CuSiAsSe (space group R3m) was studied in TPSS, where its near-Fermi-level density of states (DOS, window half-width ≈ 0.2 eV) equals 0.095 states/eV per atom.